Compound; Symmetry; Case; Theory; Remark; Activation energy of diffusion at a fixed vacancy concentration [eV]
Ni2Si; Pnma; Ga migration by the vacancy mechanism, on Ni's site, paired with a vacancy of Ni, axes b < a < c; RPBE on r2SCAN geometries; the same calculation in r2SCAN missed its lab check; 0.80
Mo3Si; Pm-3n; V migration by the vacancy mechanism, on Mo's site, paired with a vacancy of Mo; RPBE on r2SCAN geometries; the same calculation in r2SCAN missed its lab check; 2.80
NbSi2; P6222; V migration by the vacancy mechanism, on Nb's site, paired with a vacancy of Nb; optB86b-vdW on r2SCAN geometries; "the same calculation in r2SCAN missed its lab check; an upper bound"; 4.70
NbC; Fm-3m, cubic; Cd diffusion by exchange with a vacancy, substitutional on the C site, paired with V_C; r2SCAN; this method missed its lab check; 2.97
RuSi; Pm-3m, cubic; Cr diffusion by exchange with a vacancy, substitutional on the Si site, paired with V_Si; PBEsol on r2SCAN geometries; the same calculation in r2SCAN missed its lab check; 3.92
ZrC; Fm-3m, cubic; Mn diffusion by exchange with a vacancy, substitutional on the Zr site, paired with V_Zr; optB86b-vdW on r2SCAN geometries; "the same calculation in r2SCAN missed its lab check; a lower path may be missing"; 3.37
RhAl; Pm-3m, cubic; Ti diffusion by exchange with a vacancy, substitutional on the Rh site, paired with V_Rh; r2SCAN; "this method missed its lab check; an upper bound"; 3.51
Nb4N3; I4/mmm, tetragonal; Fe diffusion by exchange with a vacancy, substitutional on the Nb site, paired with V_Nb; RPBE on r2SCAN geometries; the same calculation in r2SCAN missed its lab check; 3.02
OsAl; Pm-3m; Si migration by the vacancy mechanism, starting from Si on Os's site and a vacancy of Os, whose lowest pair has Si moved to Al's site; RPBE on r2SCAN geometries; "the same calculation in r2SCAN missed its lab check; an upper bound"; 1.44
TiSi; Pnma, orthorhombic; W diffusion by exchange with a vacancy, on the Ti site, paired with a V_Ti, axes b < c < a; PBEsol on r2SCAN geometries; the same calculation in r2SCAN missed its lab check; 3.85
NbB2; P6/mmm, hexagonal; Zr diffusion by exchange with a vacancy, substitutional on the Nb site, paired with V_Nb; RPBE on r2SCAN geometries; the same calculation in r2SCAN missed its lab check; 5.92
Ti3SiC2; P6_3/mmc, hexagonal; Sc diffusion by exchange with a vacancy, substitutional on the Si site, paired with V_Si; PBEsol on r2SCAN geometries; the same calculation in r2SCAN missed its lab check; 1.03
TaB2; P6/mmm, hexagonal; Ni diffusion by exchange with a vacancy, substitutional on the Ta site, paired with V_Ta; optB86b-vdW on r2SCAN geometries; the same calculation in r2SCAN missed its lab check; 4.74
HfC; Fm-3m; Ru migration by the vacancy mechanism, on Hf's site, paired with a vacancy of Hf; RPBE on r2SCAN geometries; "the same calculation in r2SCAN missed its lab check; a lower path may be missing"; 3.16
TiN; Fm-3m, cubic; Sc diffusion by exchange with a vacancy, substitutional on the Ti site, paired with V_Ti; PBEsol on r2SCAN geometries; the same calculation in r2SCAN missed its lab check; 3.95
TaN; P-6m2; Hf migration by the vacancy mechanism, on Ta's site, paired with a vacancy of Ta; RPBE on r2SCAN geometries; the same calculation in r2SCAN missed its lab check; 3.40
TiSi2; Cmcm, orthorhombic; Ir diffusion by exchange with a vacancy, substituting for Ti, with an Ti vacancy partner, cell setting a < c < b; optB86b-vdW on r2SCAN geometries; the same calculation in r2SCAN missed its lab check; 3.76
NiSi2; Fm-3m; Bi migration by the vacancy mechanism, on Si's site, paired with a vacancy of Si; optB86b-vdW on r2SCAN geometries; "the same calculation in r2SCAN missed its lab check; an upper bound"; 0.56
Ni2Al3; P-3m1, trigonal; Li diffusion by exchange with a vacancy, substitutional on the Ni site, paired with V_Ni; r2SCAN; "this method missed its lab check; the whole cell distorts, so it may depend on the cell's size"; 2.61
TiC; Fm-3m, cubic; Pd diffusion by exchange with a vacancy, substitutional on the C site, paired with V_C; r2SCAN; this method missed its lab check; 2.66
WC; P-6m2, hexagonal; vanadium diffusion by exchange with a vacancy, substitutional on the W site, paired with V_W; optB86b-vdW on r2SCAN geometries; the same calculation in r2SCAN missed its lab check; 3.57
TaC; Fm-3m, cubic; Sb diffusion by exchange with a vacancy, substitutional on the C site, paired with V_C; optB86b-vdW on r2SCAN geometries; "the same calculation in r2SCAN missed its lab check; may not be converged with the cell's size"; 3.43
ZrB2; P6/mmm, hexagonal; Cd diffusion by exchange with a vacancy, substitutional on the Zr site, paired with V_Zr; optB86b-vdW on r2SCAN geometries; "the same calculation in r2SCAN missed its lab check; may not be converged with the cell's size"; 5.04
RuAl; Pm-3m, cubic; vanadium diffusion by exchange with a vacancy, substitutional on the Al site, paired with V_Al; r2SCAN; "this method missed its lab check; a lower, disordered structure isn't counted; a lower path may be missing; the vacancy wasn't relaxed in its final electronic state"; 3.72
Ti2N; P4_2/mnm, tetragonal; Rh diffusion by exchange with a vacancy, substitutional on the Ti site, paired with V_Ti; r2SCAN; this method missed its lab check; 1.76
IrSi; Pnma, orthorhombic; Co diffusion by exchange with a vacancy, substitutional on the Ir site, paired with an Ir vacancy, b < a < c setting; r2SCAN; this method missed its lab check; 2.88
VN; P-6m2; Zr migration by the vacancy mechanism, on V's site, paired with a vacancy of V; optB86b-vdW on r2SCAN geometries; "the same calculation in r2SCAN missed its lab check; a structure wasn't relaxed in its final electronic state"; 1.92
NiAl; Pm-3m, cubic; Sb diffusion by exchange with a vacancy, starting from Sb_Ni + V_Ni, lowest-energy pair with Sb moved to the Al site; optB86b-vdW on r2SCAN geometries; "the same calculation in r2SCAN missed its lab check; may not be converged with the cell's size; an upper bound"; 1.72
Ni3Si; Pm-3m, cubic; Nb diffusion by exchange with a vacancy, substitutional on the Ni site, paired with V_Ni; optB86b-vdW on r2SCAN geometries; "the same calculation in r2SCAN missed its lab check; an upper bound"; 0.60
Pd2Si; P-62m, hexagonal; Zn diffusion by exchange with a vacancy, substitutional on the Pd site, paired with V_Pd; r2SCAN; this method missed its lab check; 1.01
HfN; Fm-3m, cubic; Ga diffusion by exchange with a vacancy, substitutional on the Hf site, paired with V_Hf; r2SCAN; this method missed its lab check; 3.15
NbAl3; I4/mmm, tetragonal; Ag diffusion by exchange with a vacancy, substitutional on the Al site, paired with V_Al; PBEsol on r2SCAN geometries; the same calculation in r2SCAN missed its lab check; 1.64